Calculated properties

RPBE//rev-vdW-DF2 run on the reaction SiHCl2* → SiCl2* + H* on Mo(110) (remark: not checked against measurements) finished: ΔE_r (each adsorbed species calculated separately) = -0.01 eV
RPBE//rev-vdW-DF2 run on reaction RhCp(CO)2* → RhCp(CO)* + CO* on Rh(111) (remark: this method puts whole depositions too far uphill) finished: ΔE_r (each adsorbed species calculated separately) = -0.03 eV
rev-vdW-DF2 run on reaction Ru(CH3)(Cp)* → Ru(Cp)* + CH3* on Ru(0001) (remark: this method puts whole depositions too far uphill) finished: ΔE_r (each adsorbed species calculated separately) = -0.47 eV
HSE06-D3(BJ)//r2SCAN+rVV10 run on bare amorphous InGaZnO4, etch step (*Cl)2(*OH)3InCl → the surface without it + InCl3(g) (InCl3 leaving; once the site has reacted with 3 HCl), 1.16 nm² cell (remark: not checked against measurements; one patch of a glass that a learned potential made) finished: energy of reaction with the products at infinite separation = 2.22 eV
HSE06-D3(BJ)//r2SCAN+rVV10 run on amorphous SiO2 surface with an OH density of 4.1 nm⁻², reaction O-H* + Ti(NMe2)4 → O-Ti(NMe2)3* + HNMe2 (Ti(NMe2)4 = tetrakis(dimethylamido)titanium) at a full inhibitor layer of acetic acid (bound by AcOH + OH* → C2H3O2* + H2O; 3.4 per nm²), less one molecule per cell,, 1.45 nm² supercell (remark: not checked against measurements; one patch of a glass that a learned potential made; the slab has a lower form) finished: reaction energy from the separated reactants to the adsorbed products = -1.57 eV
optB88-vdW//rev-vdW-DF2 run on the reaction CNH2* → CNH* + H* on Si-terminated tetragonal MoSi2(112) (remark: not checked against measurements) finished: ΔE_r (each adsorbed species calculated separately) = -0.17 eV
r2SCAN+rVV10 run on phosphorus-doped oxide (PSG) with 1 P per 8 Si (Si32P4O74 cell), reaction P=O + HF → P(F)-OH of one molecule with one P=O bond, minimum encountered when sampling such bonds (remark: this method missed its lab check on reaction energies; the glass is a bond-switching model) finished: overall reaction energy from the free gas molecule and guest-free glass to the product (negative if downhill) = -0.48 eV
RPBE//r2SCAN+rVV10 run on otherwise H-terminated Si(001)-(2×1), reaction AsH2* + H* → AsH* + H2(g) (elimination from an adsorbed fragment; the group's H leaves with the other site's H) at neighbouring atoms of two dimers in one row (Si-AsH2 and Si-H), 2.36 nm² surface cell (remark: not checked against measurements; its electronic state is in doubt; the path's product lies well above the lowest) finished: overall reaction energy, products separated = 1.86 eV, energy required to desorb the gaseous product = -0.01 eV
optB88-vdW//rev-vdW-DF2 run on CH2C(O)CHC(O)CHO* → CH2C(O)CHC(O)CO* + H* on Cu(111) (remark: not checked against measurements) finished: ΔE_r (each adsorbed species calculated separately) = 0.52 eV
optB88-vdW//r2SCAN+rVV10 run on amorphous Si2N2O with 1.7 NH2, 3.4 OH and 3.4 NH per nm², reaction N-H* + Hf(NMe2)4 → N-Hf(NMe2)3* + HNMe2 (Hf(NMe2)4 = tetrakis(dimethylamido)hafnium), 1.18 nm² cell (remark: not checked against measurements; its edge-sharing tetrahedra may be unusually reactive; one patch of a glass that a learned potential made; the slab has a lower form) finished: reaction energy from the separated reactants to the adsorbed products = -1.83 eV, ΔE, separated reactants → separated products = -1.34 eV, energy of desorption of the volatile product = 0.49 eV
RPBE//rev-vdW-DF2 run on conversion of Ta(NH2)Br3* to Ta(HBr)(NH)Br2* on N-terminated ε-TaN(10-11) (remark: this method puts whole depositions too far uphill) finished: ΔE_r (each adsorbed species calculated separately) = 0.86 eV
RPBE//rev-vdW-DF2 run on CH3CCHCCH3* → CH3CCHCCH2* + H* on the Al-terminated θ-CuAl2(001) surface (remark: not checked against measurements) finished: ΔE_r (each adsorbed species calculated separately) = 0.11 eV
rev-vdW-DF2 run on the reaction CHCHCHCHCHC* → CHCHCH* + CHCHC* on N/Ti-terminated TiN(100) (remark: not checked against measurements) finished: ΔE_r (each adsorbed species calculated separately) = 1.42 eV
optB88-vdW//r2SCAN+rVV10 run on clean (0001) facet of Co, reaction [C2H3O2]* + HfCl4 → Cl* + [C2H3O2]HfCl3* at a full inhibitor layer of acetic acid (bound by AcOH → C2H3O2* + ½ H2; 6.8 per nm²), 1.47 nm² supercell (remark: not checked against measurements) finished: reaction energy from the separated reactants to the adsorbed products = -1.30 eV
rev-vdW-DF2 run on SiI3N(CH3)2(ads) → SiI2N(CH3)2(ads) + I(ads) on Si-terminated C54-phase TiSi2(111) (remark: not checked against measurements) finished: ΔE_r (each adsorbed species calculated separately) = -1.31 eV
HSE06-D3(BJ)//r2SCAN+rVV10 with a CCSD(T) cluster correction run on otherwise hydrogen-terminated Si(110) surface, reaction Br* + H* → HBr(g) (recombinative desorption) at two bonded surface atoms (Ge-Br and Ge-H), 1.25 nm² surface cell (remark: not checked against measurements) finished: overall reaction energy, products separated = 2.42 eV, ΔE(ads. products), pre-desorption reaction energy = 2.08 eV, energy required to desorb the gaseous product = 0.34 eV